formula, system, functional, remark, result
"thermal ALD of Mo on Mo(111) from Mo((CH3)3CN)2(N(CH3)2)2, then O3, then H2", "doses: 10 Pa for 2 s then 100 Pa for 10 s then 100 Pa for 10 s, with 5 s purges", a mean-field microkinetic model on r2SCAN+rVV10//rev-vdW-DF2 (worse than guessing on published processes), "this model missed its lab check; the model has no sink for the precursor's carbon, so any that stays limits growth; saturation is unsure, as dense layers rebuild the surface; no growth of Mo, with solid MoO2 favoured; that may be false, as this functional puts deposition too far uphill", net Mo growth per cycle (100 °C) 0.00 atoms/nm²; net Mo growth per cycle (200 °C) 0.00 atoms/nm²; net Mo growth per cycle (300 °C) 0.00 atoms/nm²; net Mo growth per cycle (400 °C) 0.00 atoms/nm²
"thermal ALD of MoSi2 on Si-terminated tetragonal MoSi2(112) from MoOCl4, then SiCl4, then H2", "doses: 10 Pa for 2 s then 100 Pa for 10 s then 100 Pa for 10 s, with 5 s purges", a mean-field microkinetic model on r2SCAN+rVV10//rev-vdW-DF2 (worse than guessing on published processes), "this model missed its lab check; some by-products' volatility is assumed; saturation is unsure, as dense layers rebuild the surface; no growth of MoSi2, with solid SiO2 favoured; that may be false, as this functional puts deposition too far uphill", net Mo growth per cycle (100 °C) 0.00 atoms/nm²; net Si growth per cycle (100 °C) 0.00 atoms/nm²; net Mo growth per cycle (200 °C) 0.00 atoms/nm²; net Si growth per cycle (200 °C) 0.00 atoms/nm²; net Mo growth per cycle (400 °C) 0.00 atoms/nm²; net Si growth per cycle (400 °C) 0.00 atoms/nm²